r²SCAN run on rutile germanium oxide (space group P4₂/mnm), Cd_Ge center, net magnetization 2 μB (q = 0), 1 μB (q = -1) (remark: this method missed its lab check) finished: transition level ε(-/0) measured from the VBM = 0.18 eV, transition level ε(-/0) measured down from the CBM = 2.32 eV
r²SCAN run on amorphous mixed oxide of indium, gallium and zinc in the atomic proportions 2:1:2, O atom (bonded to 1 In and 3 Zn; 2.63 Å from the defect) at an O vacancy holding one H (charge +1; as H on metal; the missing O was bonded to 1 Ga and 3 Zn; nearest metals Zn at 2.0 Å, Zn at 2.2 Å, Ga at 2.3 Å, Zn at 2.7 Å and Zn at 3.3 Å) (remark: not checked against measurements; a learned potential made the glass; without the cell's charged background, about 0.2 eV higher per unit of positive charge; with the core hole its sign may differ) finished: initial-state O 1s binding energy relative to the average for oxygen in the defect-free film = 0.09 eV, O 1s binding energy shift in the initial-state approximation, relative to the same atom without the defect = 0.27 eV
r²SCAN run on tetragonal Os₂Al₃ (space group I4/mmm), free-standing 0.63 nm diameter [110] nanowire, 10 atoms per unit cell, composition Al₆Os₄ (remark: not checked against measurements; magnetic here, unlike the bulk, perhaps spuriously) finished: formation energy per atom relative to the parent bulk crystal at 0 K = 1.373 eV atom⁻¹, (E − E_bulk)/A at 0 K (A the nominal surface area) = 2.53 J/m2
r2SCAN on r2SCAN+rVV10 geometries run on amorphous phase of InGaZnO₄, reaction Ga-O + CH3OH → Ga-OCH3 + H-O of one molecule with one Ga-O bond, single 1.84 Å bond picked for low TS energy, attacked Ga 4-fold coordinated by O, leaving O 3-fold coordinated by Ga with its other bonds at 114° and 152° to this one (remark: barely checked against measurements; a learned potential made the glass; other bonds change too; probably about 0.2 eV too low, to judge by coupled cluster on molecules; the search is unsure in glasses with a metal; the attacked bond doesn't fully break; a higher saddle may lie on the way) finished: saddle-point energy (isolated molecule + pristine glass taken as zero) = 1.38 eV
r2SCAN ΔSCF on r2SCAN+rVV10 geometries run on bare Ru(0001), surface Ru atom (bonded to 9 Ru, and to N of the adsorbate; 0.1 Å above the adsorbate-free surface's top heavy atom; one of 4 alike) beside intact adsorbed Mo(NtBu)2(NMe2)2, coverage 0.63 per nm² (remark: its lab check passed, but had no case like this; partly dissociated, with a bond stretched by over 18%) finished: Ru 3d5/2 binding energy (referenced to the Fermi level, calibrated to one measured line) = 279.74 eV, Ru 3d5/2 CLS relative to the substrate component = -0.25 eV, Ru 3d5/2 initial-state shift vs. the substrate line = -0.16 eV, screening component of the substrate-referenced ruthenium 3d5/2 binding-energy shift = -0.09 eV
r²SCAN run on three-Ga-backed N dangling-bond trap near the Al₂SiO₅-on-GaN(0001) interface, 1.0 Å into the GaN from interface 2, the N face, (000-1), of GaN against Al2SiO5, total charge 0, reaction: N-H → bare N + H on a nearby anion (remark: one path at one site in one model; the products have a lower arrangement; only H's modes are counted; not checked against measurements) finished: forward-barrier shift from zero-point motion with hydrogen = -0.034 eV, zero-point correction to the forward migration or reaction barrier for ²H = -0.024 eV, zero-point energy correction to the reverse barrier for hydrogen = -0.030 eV, zero-point contribution to the barrier of the back reaction with deuterium = -0.021 eV, ZPE correction to the reaction energy (H) = -0.003 eV, difference in zero-point energy between products and reactants, with deuterium = -0.002 eV
DD-RSH-CAM run on tetragonal GaAlSb₂ (space group P4̄m2), Li_Ga center, ordered alloy finished: shortest Li–Sb separation, defect charge -1 = 2.59 Å, Li dopant offset from the lattice site at q = -1 = 0.03 Å, shortest Li–Sb separation, defect charge -2 = 2.59 Å, Li dopant offset from the lattice site at q = -2 = 0.03 Å
r2SCAN+rVV10 run on a-SiO_x with x = 1.5 (simulation cell: Si₄₄O₆₆), one N2 molecule, at rest in the lowest-energy site of one cell, centered 3.29 Å from the nearest atom of the pristine glass, shortest contact N–O 3.18 Å (remark: the glass is a bond-switching model) finished: highest harmonic normal-mode frequency of the gas species with the glass network fixed = 2490 cm^-1, rigid-host harmonic frequency ω of guest mode 2 (in descending order of frequency) = 100 cm^-1, 3rd highest harmonic vibrational wavenumber of the guest in the rigid glass = 80 cm^-1, ω_harm of the guest (4th highest mode, fixed host) = 70 cm^-1, ω_harm of the guest (5th highest mode, fixed host) = 40 cm^-1, ω_harm of the guest (6th highest mode, fixed host) = 40 cm^-1
rev-vdW-DF2 run on SiH₃ on Mo₃Si(110) with Si termination and an F precoverage of 14.8 per nm², lateral cell area: 1.35 nm² (remark: the surface itself rearranges; the layer rearranges into a lower form than its reference; the layer has a lower arrangement that the search missed; may include a further rebuilding of the surface) finished: shortest Si–Mo bond length between adsorbate and surface = 2.66 Å, nearest-neighbor distance from adsorbate Si to surface Si = 2.67 Å, shortest H–Mo bond length between adsorbate and surface = 1.88 Å, longest Si-H bond length in the adsorbate = 1.64 Å
r2SCAN+rVV10 run on (Mg, Si)-codoped w-Al₀.₇₅Sc₀.₂₅N with Mg on 4.17% and Si on 4.17% of cation sites, zero external stress, single Al₃₂Sc₁₂Si₂Mg₂N₄₈ SQS cell, concerted ferroelectric switching via layered hexagonal geometry (remark: this method missed its lab check; real films switch at far lower fields) finished: forward intrinsic coercive field (maximum-slope estimate from the switching path) = 17.3 MV/cm, backward intrinsic coercive field (maximum-slope estimate from the switching path) = 16.8 MV/cm
HISS run on rutile titania (space group P4₂/mnm), Pd_Ti center, net magnetization 1 μB (q = -1), 2 μB (q = -2) (remark: depends on the cell's size; such values missed their lab check) finished: Eem for electron capture at q = -1 (vertical, if radiative) = 0.37 eV, vertical photoionization energy for electron emission from charge state -2 = 3.05 eV
PBEsol ΔSCF on r2SCAN+rVV10 geometries run on amorphous HfO2 with 6.7 F per nm², Cl atom (bonded to Hf, and to Hf of the surface) of intact adsorbed HfCl4, coverage 0.84 per nm² (remark: its lab check passed, but had no case like this; one small patch, and a learned potential made the glass; the surface is metastable, as it has a lower form; a bond of the surface opens) finished: Cl 2p3/2 BE (vs. E_vac of the adsorbate-free surface, one-point calibration to experiment) = 204.17 eV
RPBE//r2SCAN+rVV10 run on Si(100)-(2×1) passivated with one Cl per dimer atom (two per dimer), etch step (*Si)2(*SiCl)SiCl + Cl(g) → (*Si)2SiCl2 + *SiCl• (Cl• breaking the Si-Si dimer bond; biaxially strained by -2%), A = 1.14 nm² per surface cell (remark: not checked against measurements; without the halogen atom's spin-orbit coupling) finished: ΔE_ads before reaction (negative if bound) = -0.14 eV, ΔE_rxn (separated reactants → product) = -0.51 eV
PBEsol ΔSCF on r2SCAN+rVV10 geometries run on clean bixbyite In₂O₃(111) surface, surface O atom (bonded to 3 In, and to C of the adsorbate; 0.1 Å above the adsorbate-free surface's top heavy atom) beside intact adsorbed acetylacetone (enol), adsorption density 0.56 nm⁻² (remark: at best metastable, as a reacted form is lower) finished: O 1s BE (vs. E_vac of the adsorbate-free surface, one-point calibration to experiment) = 536.20 eV, O 1s CLS relative to the substrate component = 1.09 eV
rev-vdW-DF2 run on outward diffusion of F at the Mo/Si-terminated tetragonal MoSi₂(110) surface, the most weakly bound atom of an adsorbed layer of 5.6 F atoms/nm² (3 per cell), with the others left on the surface, from its most stable site 2.15 to 4.3 Å deep to that on the surface (remark: not checked against measurements; run without spin, though it may be magnetic; metastable, as a structure with a displaced host atom lies over 1 eV lower; a lower route may have been missed; the saddle leads to a state with a displaced host atom; not the effective barrier, as the route passes a lower minimum that would trap the atom) finished: saddle-point energy relative to the initial site, ZPE not included = 0.11 eV
DD-r2SCAN run on cubic diamond (carbon), W_C center, net magnetization 2 μB (q = 0), 1 μB (q = -1) (remark: such values missed their lab check) finished: emission linewidth at 0 K for electron capture by the 0 charge state = 0.12 eV, emission FWHM at 0 K for hole capture in charge state -1 = 0.12 eV
PBEsol on HSE06 geometries run on Al2O3 on GaN(0001), Ga vacancy (charge -3; 6.1 Å into the GaN from the interface at the Ga face (0001) of GaN; nearest its centre are N at 2.1 Å, N at 2.1 Å and N at 2.1 Å) in a stack (remark: atoms' shifts narrowly missed their lab check; one small model of the interface; the glass has partly ordered) finished: average initial-state N 1s BE shift due to the defect for 3 atoms 2.1 Å from its center = -2.29 eV, defect-induced N 1s BE shift in the initial-state approximation (one atom, 2.5 Å from the defect center) = -1.65 eV, defect-induced initial-state Ga 2p binding-energy shift averaged over 6 atoms 3.1 Å from the defect center (lower-valued of 2 site types at that distance) = -1.23 eV, mean initial-state Ga 2p core-level shift (CLS) in binding energy due to the defect for 2 atoms at 3.1 Å from its centre (higher in value of 2 inequivalent sets there) = -0.93 eV, defect-induced initial-state Ga 2p binding-energy shift averaged over 3 atoms 3.2 Å from the defect center (lower-valued of 2 site types at that distance) = -1.23 eV, initial-state ΔBE(Ga 2p) due to the defect (single atom, higher ΔBE of 2 site types 3.2 Å from defect center) = -0.97 eV
r²SCAN run on a-In-Zn-O (cation ratio In:Zn = 5:1), O atom (bonded to 4 In; 3.14 Å from the defect) at an O vacancy (charge 0; the missing O was bonded to 2 In and 1 Zn; nearest metals Zn at 1.7 Å, In at 2.1 Å, In at 2.5 Å, Zn at 2.7 Å and In at 3.0 Å) (remark: such values missed their lab check; a learned potential made the glass; it may ionize in a larger cell) finished: ¹⁷O quadrupole coupling C_Q (eQV_zz/h) = 3.54 MHz, EFG asymmetry parameter η = 0.13
RPBE//rev-vdW-DF2 run on dissociation of adsorbed SiH₂I₂ into SiH₂I* and I* on Si-terminated CoSi₂(111) bearing 6.3 CH₂CHCH₂ per nm², lateral cell area: 1.12 nm² (remark: not checked against measurements; the surface itself rearranges; the layer rearranges into a higher form than its reference, and a lower one may exist; the search may have missed a lower arrangement of the layer) finished: ΔrE for separately adsorbed species = 2.52 eV
r²SCAN run on α-Al2O3 (space group R-3c), Ga on Al's site next to interstitial H, net spin 1 μB at charge -2 and 0 μB at charge -3, in a metastable form at charge -2 (remark: it has rearranged away from the named sites; the pair isn't bound at some charges; such values missed their lab check) finished: E_rel (q = -2, from the q = -3 geometry) = 1.77 eV, dimensionless Huang–Rhys coupling constant S for the defect relaxing in charge state -2 from its charge -3 geometry = 30, effective phonon energy ħΩ in charge state -2, along the -2/-3 configuration coordinate = 52 meV, E_rel (q = -3, from the q = -2 geometry) = 1.64 eV, dimensionless Huang–Rhys coupling constant S for the defect relaxing in charge state -3 from its charge -2 geometry = 25, effective phonon energy ħΩ in charge state -3, along the -2/-3 configuration coordinate = 58 meV
r2SCAN+rVV10 run on clean La₂O₃(0001) (hexagonal polymorph), etch step HCl(g) → Cl (on 2 La) + H (on 1 O), with the surface's La-O formed (HCl splitting its H-Cl bond, starting over La and O), 1.20 nm² slab model (remark: not checked against measurements) finished: ΔE (separated reactants → product) = -1.95 eV
optB86b-vdW on r2SCAN geometries run on hexagonal zirconium diboride (ZrB₂) (space group P6/mmm), Li_Zr center, chemical-potential range limited by precipitation of the pure elements or by vacancies forming spontaneously, without other compounds as competing phases (remark: not checked against measurements; may not be converged with the cell's size) finished: solution energy of Li under Zr-rich conditions, relative to bulk Li = 3.07 eV, solution energy of Li under B-rich conditions, relative to bulk Li = -0.09 eV
PBEsol on HSE06 geometries run on zinc-blende silicon carbide, Mo_Si center, 3C polytype, charge +1, spin 1/2, about D2d symmetry, nucleus: Si with 4 C at 1.88 to 1.89 Å, 5.34 Å from the atom with the most spin, mean of 8 alike finished: spin-up minus spin-down electron count in the atom's Voronoi cell = 0.001 electrons
r2SCAN + a Boltzmann size-effect model run on monoclinic cobalt monogermanide, (111) single crystal, transport along [11̄0], fully diffuse surface scattering (p = 0) (remark: not checked against measurements; its bulk resistivity comes from a calculation that missed its lab check) finished: ρ(295 K) of a square wire, w = h = 5 nm = 130 μΩ-cm, ρ(295 K) of a square wire, w = h = 10 nm = 87.1 μΩ-cm, ρ(295 K) of a square wire, w = h = 20 nm = 65.6 μΩ-cm